Calculated properties

r2SCAN molecular dynamics gives the recoil ejection of HfCl from the surface of initially bare monoclinic HfO2(-111), then modified (added HCl: 0.8 per nm²) (kick along the outward normal to the group HfCl as a whole with ligands that it shared with its neighbours, which has 6 Hf-O and 2 Cl-Hf bonds to the surface and whose Hf lies 1.82 Å below the highest atom, 1.31 nm² cell at 0 K, one trajectory after a recoil of 22.91 eV, the departing fragment being the kicked atoms with any ligands that hung on them, less any that have broken away) a normal-component kinetic energy of the leaving fragment at 112.3 fs of 4.76 eV, a normal-component kinetic energy of the leaving fragment at 136.3 fs of 4.48 eV, a normal-component kinetic energy of the leaving fragment at 161.8 fs of 3.54 eV, a normal-component kinetic energy of the leaving fragment at 193.3 fs of 2.14 eV, a normal-component kinetic energy of the leaving fragment at 232.3 fs of 1.74 eV and a normal-component kinetic energy of the leaving fragment at 269.8 fs of 1.66 eV.
r2SCAN on HSE06 geometries gives a calcium substitutional on aluminum next to an yttrium substitutional on aluminum in aluminum nitride (charge +1, spin 1, about Cs symmetry, nucleus: Al with 4 N at 1.85 to 1.95 Å, 1.95 Å from the atom with the most spin, mean of 2 alike) a ²⁷Al quadrupolar coupling constant of 8.92 MHz and a net unpaired spin inside the atomic Voronoi polyhedron of -0.002 electrons.
HSE06 hybrid DFT predicts that an Al atom (bonded to 4 O at 1.73 to 1.85 Å; 2.5 Å from the defect's centre; 5.1 Å into the amorphous Al2O3 from the interface) at an O vacancy with added F (charge +1; 5.1 Å into the amorphous Al2O3 from the interface) in a stack of amorphous Al2O3 on amorphous In3GaZn2O8 (remark: one small model of the interface) has an aluminum partial atomic charge (IAO scheme, ground state) of 1.36 e.
B3LYP-D4/C-PCM with no outer waters predicts that [RuO(C₂O₄)(H₂O)₃]⁰(aq) (octahedral, triplet, ligand bound by 2 carboxyl O; ligand, in any protonation state: oxalate) has a Ru-O(carboxy) bond length of 2.020 Å, a Ru–O distance (terminal oxo) of 1.745 Å, a shortest Ru–OH2 bond length of 2.117 Å and a maximum Ru–O distance to coordinated water of 2.224 Å.
r2SCAN+rVV10 predicts that CH₄ adsorbed on the clean Nb(110) surface (molecular adsorption, coverage 0.81 nm⁻²) has an E_def(surface) of 0.02 eV, a deformation energy of the adsorbate of 0.01 eV, an adsorbate-surface interaction energy relative to the deformed fragments of -0.17 eV, a non-local van der Waals contribution to the adsorption energy of -0.12 eV, a change in zero-point vibrational energy on adsorption of 0.01 eV and an ω_max of the adsorbate (harmonic) of 3150 cm-1.
HSE06 on r2SCAN+rVV10 geometries gives the 180° polarization domain wall on the (110) plane of orthorhombic Hf₀.₅Zr₀.₅O₂ (space group No. 29, Pca2_1) (with the tetragonal pattern kept and the polar layers in register, cations ordered in planes that alternate along c) (remark: not checked against measurements) a calculated E_g (with the walls, on the supercell's k-mesh) of 5.48 eV, an upward shift of the valence band top from its single-domain position of 0.15 eV and a CBO relative to a single domain of 0.00 eV.
r2SCAN ΔSCF predicts that a beryllium substitutional on gallium next to a sulfur substitutional on arsenic in CuAu-type As₂GaIn (In and Ga in alternate (001) planes (the real alloy is mostly random), charge 0, atom: S with 1 Be at 2.31 Å, 1 Ga at 2.51 Å and 2 In at 2.64 Å, part of the defect) (remark: such values missed their lab check, which had only other elements; one k-point can split like atoms by about 0.3 eV) has a S 2p BE shift referenced to the sulfur-on-arsenic defect with charge +1 of -0.24 eV, an initial-state term of ΔE_B(S 2p) (reference: S on the As site, defect charge +1) of -0.32 eV and a final-state contribution to the S 2p core-level shift relative to S on the As site in charge state +1 of 0.08 eV.
LAK on r2SCAN geometries gives a Zn atom (bonded to 4 O; 3.69 Å from the defect) at interstitial H (charge +1; as a hydroxyl; nearest metals Zn at 2.4 Å, Zn at 2.5 Å, Zn at 2.6 Å, Zn at 2.6 Å and Ga at 2.8 Å) in amorphous Ga-Zn-O with Ga:Zn = 1:5 (remark: such values missed their lab check; a learned potential made the glass) a zinc-67 quadrupolar coupling C_Q of 17.1 MHz.
r2SCAN+rVV10 predicts that a gain peak (mostly the Si-H stretch of SiH bonded to three Si) in the infrared difference spectrum (after less before, reacting groups only, field normal to the surface, 20 cm-1 line width) of the step SiHCl3(g) → SiHCl2* + Cl* (at two neighbouring top atoms (bare Si and bare Si)) on H-terminated Si(111) (apart from the reaction site) (cell area 1.2 nm²) (remark: the product may have lower forms) has an ω_harm of 2184 cm-1.
r2SCAN with HSE06 band edges gives interstitial N in InAl3P4 (P-43m) (an ordered alloy) (remark: a lower state may be missing) a ZPL energy for hole capture by the -1 charge state of 1.40 eV, a lattice relaxation energy for hole capture by the -1 charge state of 0.53 eV, a mean phonon energy ħω for hole capture at q = -1 of 47 meV, a Huang–Rhys factor S (lower bound, hole capture, q = -1) of 11.2, a classical barrier height E_b for nonradiative h⁺ capture at q = -1 of 0.36 eV and an emission FWHM at 300 K for hole capture in charge state -1 of 0.44 eV.
binary-encounter-Bethe (BEB) theory on G0W0 levels//ωB97X-D3(BJ) gives gaseous SiH3(SiMe3) (name: (trimethylsilyl)silane) (remark: not checked against measurements) a total electron-impact ionization cross section Q_ion(10 eV) of 0.0343 Å², a total electron-impact ionization cross section Q_ion(12 eV) of 0.614 Å², a total electron-impact ionization cross section Q_ion(15 eV) of 2.70 Å², a total electron-impact ionization cross section Q_ion(20 eV) of 7.31 Å², a total electron-impact ionization cross section Q_ion(30 eV) of 13.4 Å² and a total electron-impact ionization cross section Q_ion(50 eV) of 17.6 Å².
optB88-vdW//rev-vdW-DF2 predicts that MoH2Cp2 adsorbed on Si-terminated tetragonal MoSi2(112) precovered with 4.8 CH3 per nm² (surface cell area 1.65 nm²) (remark: a rough estimate, and no saddle) has an adlayer penetration energy, referenced to the gas-phase molecule of 0.10 eV.
LAK on r2SCAN geometries predicts that an O atom (bonded to 1 In, 1 Ga and 1 Zn at 1.84 to 2.18 Å) in amorphous 2:1:3 indium-gallium-zinc oxide (undefected host, quenched structure no. 7) (remark: such values missed their lab check; a learned potential made the glass) has a ¹⁷O quadrupolar coupling constant C_Q of -4.00 MHz.
LAK on r2SCAN geometries gives an O atom (bonded to 2 Ga and 1 Zn at 1.82 to 2.02 Å) in amorphous 1:3:6 indium-gallium-zinc oxide (undefected host, quenched structure no. 8) (remark: such values missed their lab check; a learned potential made the glass) a ¹⁷O quadrupolar coupling constant C_Q of 5.38 MHz.
DD-PBE0 on HSE06 geometries predicts that a magnesium substitutional on zirconium next to an yttrium substitutional on zirconium in m-zirconia (charge 0, spin 1/2, about C1 symmetry, nucleus: Y with 7 O at 2.17 to 2.40 Å, part of the defect, 3.23 Å from the atom with the most spin) (remark: the isotropic part lacks core polarization) has a ⁸⁹Y isotropic hyperfine coupling constant of -1.46 MHz and an axial component b of the ⁸⁹Y hyperfine tensor (where A∥ = a + 2b) of -0.93 MHz.
DFT (PBEsol) gives polar o-Hf₀.₅Zr₀.₅O₂ with 12.5% of the cations replaced by Eu and 3.12% of the O sites left vacant as compensation (unstressed, disorder represented by a single Hf₁₄Zr₁₄Eu₄O₆₂ quasirandom cell) (remark: not checked against measurements) a polycrystalline bulk modulus in the Hill approximation of 198 GPa and a Hill shear modulus, G_H of 84 GPa.